{"formula": "4H-carborundum", "sg": "P63mc", "case": "point defect Au_{i}, spin magnetic moments of 0 and 1 μB in charge states +1 and 0, respectively, metastable in charge state +1", "xc": "DFT-HSE06", "remark": "one charge is never the lowest (negative U); such energies were too low in their lab check", "vertical emission energy for radiative capture of an electron by the defect in charge state +1 [eV]": 0.43, "vertical excitation energy from the defect level to the CBM, initial charge state 0 [eV]": 1.82, "vertical optical emission energy, defect to valence band, charge 0 before capture [eV]": 1.32, "vertical optical ionization energy, hole to the valence band, initial charge state +1 [eV]": 2.71}
{"formula": "MgO (bulk)", "sg": "Fm-3m", "case": "etch reaction MgO(s) + 2 Htfac(g) → Mg(tfac)2(g) + H2O(g) (tfac = trifluoroacetylacetonate)", "xc": "HSE06-D3(BJ)//r2SCAN+rVV10", "remark": "only r2SCAN+rVV10 has a lab check's verdict", "overall reaction energy per removed atom [eV]": 0.43}
{"formula": "interstitial O in non-crystalline In-Ga oxide of metal ratio In:Ga = 1:2", "case": "peroxide-type site, coordination in charge state 0: O_a (Ga 1.95 Å, In 2.25 Å), O_b (Ga 1.97 Å, In 2.30 Å)", "xc": "HSE06 (relaxed in HSE06)", "remark": "a learned potential made the glass; not checked against measurements, and a related check on crystals missed; one site in one model; includes a lasting rearrangement of the glass", "transition level (0/2-) above E_v [eV]": 1.61}
{"formula": "bare Ir(111)", "case": "Cl atom (bonded to 3 Ir of the surface) of reacted WOCl4 (split into Cl3OW (on Ir) and Cl (on Ir)), coverage 0.98 per nm²", "xc": "r2SCAN on r2SCAN+rVV10 geometries", "remark": "other products may be lower", "Bader effective charge of chlorine in the ground state [e]": -0.35, "Cl Bader charge (core-hole state, incl. hole charge) [e]": 0.02, "Bader electrons gained by the adsorbate upon core-hole creation (overestimates the charge transfer)": 0.68}
{"formula": "LaScO3 with the perovskite structure", "case": "(111) film at 0% biaxial strain, space group Pnma, pseudocubic axes a ≤ b ≤ c", "xc": "PBEsol on r2SCAN+rVV10 geometries", "remark": "not checked against measurements; functionals give different space groups", "average lanthanum Born charge along a [e]": 3.96, "average Born dynamical charge of La along b [e]": 4.31, "average Born effective charge of La along the c axis [e]": 4.31, "average scandium Born charge along a [e]": 4.05, "average Born dynamical charge of Sc along b [e]": 4.06, "average Born effective charge of Sc along the c axis [e]": 4.06}
{"formula": "gas-phase dissociative ionization e⁻ + AuMe3 → AuMe2 + CH3⁺ + 2 e⁻", "xc": "PBE0-D3(BJ)//ωB97X-D3(BJ)", "remark": "not checked against measurements", "minimum energy thermochemically required for the reaction at 0 K [eV]": 11.68}
{"formula": "the gas-phase dissociative ionization e⁻ + ZrI → Zr + I⁺ + 2 e⁻", "xc": "CCSD(T)//ωB97X-D3(BJ)", "remark": "not checked against measurements; includes a large, rough spin-orbit shift; a ground state's spin is unsure; an atom's spin-orbit lowering may be too small", "minimum energy thermochemically required for the reaction at 0 K [eV]": 13.28}
{"formula": "reaction [RuO2F(OH)(H2O)](aq) ⇌ [RuO2F(OH)2]⁻(aq) + H⁺(aq)", "xc": "PBE0-D3(BJ)/SMD//B3LYP-D4 with 12 explicit outer waters", "remark": "the same calculation in ωB97M-V/SMD missed its lab check; the method's mean absolute error on like measurements is 2.2 log units; a closed shell was kept, though an open one is lower", "pK_a at 25 °C": 3.5}
{"formula": "hydroxylated α-Al2O3(0001) surface with 15.3 bridging OH groups per nm²", "case": "Al atom (bonded to 3 O and Al of the surface) of the adsorbed product of the step O-H* + (O)2AlCl* → (O)3Al* + HCl (earlier: AlCl3 monomer binds at O-H and loses Cl as HCl, then the grafted group loses Cl as HCl to another O-H), at a coverage of 0.73/nm²", "xc": "PBEsol ΔSCF on r2SCAN+rVV10 geometries", "remark": "its lab check passed, but had no case like this; the product may have lower forms", "Al 2p3/2 CLS relative to the substrate component [eV]": -0.05}
{"formula": "clean W(110)", "case": "reaction MoO2Cl2 → MoOCl2* + O* at a full inhibitor layer of butanethiol (bound by BuSH → C4H9* + S* + ½ H2; 2.7 per nm²), in-plane cell area 1.48 nm², pressure of the gas 10 Pa", "xc": "transition-state theory on rev-vdW-DF2//r2SCAN+rVV10", "remark": "not checked against measurements; from a constrained structure, not a true saddle; the inhibitors move aside, over an unknown barrier; with estimated vibrations", "decadic logarithm of the reverse reaction rate constant, k in s⁻¹, at 400 °C": 13.1, "log10 of the reactive sticking coefficient at 400 °C": 0.0}
{"formula": "gas-phase dissociative electron attachment e⁻ + PH2Me → PH2⁻ + CH3", "xc": "r2SCAN-D4//ωB97X-D3(BJ)", "remark": "not checked against measurements", "minimum energy thermochemically required for the reaction at 0 K [eV]": 1.62}
{"formula": "the reaction SiO* → O* + Si* on Al-terminated RuAl(100)", "xc": "RPBE//rev-vdW-DF2", "remark": "not checked against measurements", "reaction energy with each species adsorbed separately [eV]": -0.02}
{"formula": "adsorption system of CF2 on hydroxylated TiO2(001) (anatase), 4.7 terminal OH nm^-2", "case": "associative (non-dissociative) adsorption at 0.78 nm⁻²", "xc": "HSE06-D3//r2SCAN+rVV10", "remark": "not checked against measurements; the program warned about an electronic state; the gap nearly closes, so it's sensitive to the cell and method; the real surface's reconstruction is left out; a bond of the surface opens", "energy of adsorption, negative when adsorption is favorable [eV]": -0.98}
{"formula": "Si(001) with an overlayer of HfSiO4", "case": "Si atom (bonded to 1 H at 1.48 Å and 3 Si at 2.34 to 2.38 Å; 0.6 Å into the Si from the interface) in a stack", "xc": "DFT-HSE06", "remark": "one small model of the interface", "ground-state IAO charge of Si [e]": 0.06}
{"formula": "Re at the coincidence boundary between Mo (110) and 3C-SiC (111) terminated by Si", "case": "A = 0.84 nm² per solute, coincidence lattice of 6:5 surface meshes, azimuthal rotation 19.5°, SiC strained by 2.3% and 0.2%", "xc": "RPBE", "remark": "the same calculation in r2SCAN missed its lab check; an idealized interface, with no sites tried inside the SiC; includes a transfer of charge that parted faces wouldn't have", "Rice-Wang change in work of separation per solute atom, solute on the SiC fracture surface (negative if embrittling) [eV]": 1.72}
{"formula": "zinc-blende GaP", "sg": "F-43m", "case": "Hf on Ga's site", "xc": "DFT-HSE06", "shortest Hf–P separation, defect charge +1 [angstrom]": 2.47, "off-center distance of the Hf dopant, charge state +1 [angstrom]": 0.12, "shortest Hf–P separation, defect charge -1 [angstrom]": 2.45, "off-center distance of the Hf dopant, charge state -1 [angstrom]": 0.05}